When Bi_Nb in a-NbN (mean over sites) is calculated with PBEsol on r²SCAN geometries (remark: not checked against measurements; a learned potential made the glass; some hops differ from the host atom's; sites were chosen for an easy hop of the host's atom), the dopant–vacancy pair binding energy, adjacent Nb vacancy, positive if attractive is 0.57 eV and the Q − Q_self for the vacancy hop, with Nb as the self-diffusing atom (barrier difference less binding) is -1.69 eV.